DFT (PBEsol) run on germanium-doped ZrO₂ in the polar Pca2_1 phase, Ge on 9.38% of cation sites, no applied stress, one SQS realization with cell contents Zr₂₉Ge₃O₆₄ (remark: not checked against measurements; uncertain, as one strain is very soft) finished: Hill bulk modulus, BH = 189 GPa, isotropic aggregate shear modulus, (GV + GR)/2 = 78 GPa
transition-state theory on optB88-vdW//r2SCAN+rVV10 run on bare Cu(111), reaction Ru(tmm)(CO)3 → Ru(tmm)(CO)2* + CO* (Ru(tmm)(CO)3 = tricarbonyl(trimethylenemethane)ruthenium) at a full inhibitor layer of ethanethiol (bound by EtSH → C2H5S* + ½ H2; 6.1 per nm²), less one molecule per cell,, 1.48 nm² cell, gas at 10 Pa (remark: not checked against measurements; a surface atom is drawn up, over an unknown barrier; from a constrained structure, not a true saddle; the product can fall back, so it assumes a further step that takes 1 s; with estimated vibrations) finished: common logarithm of the net per-site reaction rate in s⁻¹ at 150 °C, competition from other reactions ignored = -21.5, common logarithm of the net per-site reaction rate in s⁻¹ at 250 °C, competition from other reactions ignored = -19.9, common logarithm of the net per-site reaction rate in s⁻¹ at 350 °C, competition from other reactions ignored = -18.8
transition-state theory on RPBE//r2SCAN+rVV10 run on hydroxylated β-Ga2O3(010), with 5.8 terminal OH and 5.8 bridging OH per nm², etch step *Ga + *OH + HF(g) → *Ga-F + H2O(g) (HF turning OH into H2O), 1.37 nm² surface cell (remark: not checked against measurements; the products lie above the transition state) finished: log₁₀[k(25 °C)/s⁻¹] for reaction from the adsorbed complex = 8.5, log₁₀[k(250 °C)/s⁻¹] for reaction from the adsorbed complex = 10.4, log₁₀[k(600 °C)/s⁻¹] for reaction from the adsorbed complex = 11.4
DFT (PBEsol) run on Re in the Σ5 (001) twist grain boundary of BCC Mo, solute coverage of one atom per 0.99 nm² (remark: the same calculation in r2SCAN missed its lab check) finished: energy change on moving the solute from a substitutional site in bulk Mo to the most stable segregation site = -0.44 eV
HSE06-D3(BJ)//r2SCAN+rVV10 run on amorphous SiO₂ with 4.1 OH per 100 Å² of surface, reaction O-H* + MoCl5 → O-MoCl4* + HCl at a full inhibitor layer of pinacolborane (bound by HBpin + H* → BC6H12O2* + H2; 2.8 per nm²), less one molecule per cell,, 1.45 nm² supercell (remark: not checked against measurements; one patch of a glass that a learned potential made; the slab has a lower form) finished: ETS − E(separated reactants) = 0.29 eV, Ea from the adsorbed state = 1.18 eV, ΔE‡ shift of the TS level by the inhibitor (inhibited − uninhibited, best site on each) = 0.80 eV, ΔE, separated reactants → adsorbed products = -0.19 eV, reaction energy from the separated reactants to the separated products = 0.16 eV
harmonic transition-state theory on rev-vdW-DF2 run on splitting of chemisorbed SiClF₂ into adsorbed SiF₂ and a chlorine adatom on Si-terminated WSi₂(112) with the tetragonal structure (remark: this method missed its lab check on barriers; the saddle has no imaginary mode on a rigid slab; the surface itself rearranges) finished: log10 kf(200 °C) in s⁻¹ = 10.2, log10 kf(300 °C) in s⁻¹ = 10.6, log10 kf(400 °C) in s⁻¹ = 10.8, 300 °C reverse rate constant per site at unit coverages, log10(k/s⁻¹) = 8.6
HSE06-D3(BJ)//r2SCAN+rVV10 run on amorphous InGaZnO4 with 6.9 OH per nm², reaction O-GaEt2* + H2O → O-GaEt(OH)* + C2H6 (co-reactant's ligand exchange; following O-H* + GaEt3 → O-GaEt2* + C2H6; the grafted Ga is bonded to two O of the surface), 1.16 nm² cell (remark: not checked against measurements; one patch of a glass that a learned potential made) finished: reaction energy from separated reactants to separated products = -0.80 eV, energy of the separated products relative to the separated reactants, at the best site found = -1.00 eV, reaction energy excluding product desorption (separated reactants to adsorbed products) = -1.08 eV, desorption energy of the gas-phase product = 0.27 eV
rev-vdW-DF2 run on CCHCHC(ads) → 2 CHC(ads) on Ru(10-15) (remark: this method missed its lab check) finished: intrinsic activation energy of the surface step, from the adsorbed reactant = 0.84 eV
HSE06 ΔSCF on r2SCAN geometries run on amorphous multicomponent oxide with In, Ga and Zn cations in a mole ratio of 3:1:1, Zn atom (neighbours O at 1.90, 1.91, 1.98 and 2.11 Å; nearest metal In at 3.06 Å; 2.87 Å from the defect) at interstitial H (charge +1; as a hydroxyl; nearest metals In at 2.6 Å, In at 2.7 Å, Zn at 2.9 Å, In at 2.9 Å and In at 3.1 Å) (remark: not checked against measurements; a learned potential made the glass; without the cell's charged background, about 0.2 eV higher per unit of positive charge) finished: zinc 2p core-level binding energy minus its mean value in the film without defects = 0.43 eV
harmonic transition-state theory on RPBE//rev-vdW-DF2 run on Al(CH₃)₂Cl* + Ti(CH₃)Cl₃* -> Al(CH₃)₂Cl₂* + Ti(CH₃)Cl₂* on γ-TiAl(110) with Al termination (remark: may include the slab's own magnetism; the saddle is only one stage's, and another may be higher; DFT didn't follow the whole path) finished: 300 °C reverse rate constant per site at unit coverages, log10(k/s⁻¹) = 7.5
HSE06 hybrid DFT run on θ-Al₂O₃ (No. 12), Hf_Al center, lowest formation energy configuration for each q (remark: not checked against measurements) finished: lowest eigenvalue of the elastic dipole tensor in charge state +1, with the Fermi level at the VBM (positive for lattice expansion) = 11.8 eV, P2 (principal elastic dipole components ordered P1 ≤ P2 ≤ P3, positive = expansive), q = +1, EF = E_VBM = 14.5 eV, P_max(q = +1, EF = E_VBM), largest eigenvalue of the elastic dipole tensor (positive = expansion) = 16.2 eV
harmonic transition-state theory on rev-vdW-DF2 run on CCC* dissociation into C2* and C* on Ir(111) (remark: this method missed its lab check on barriers) finished: log10 kf(200 °C) in s⁻¹ = 2.3, log10 kf(300 °C) in s⁻¹ = 4.2, log10 kf(400 °C) in s⁻¹ = 5.5, 300 °C reverse rate constant per site at unit coverages, log10(k/s⁻¹) = 0.5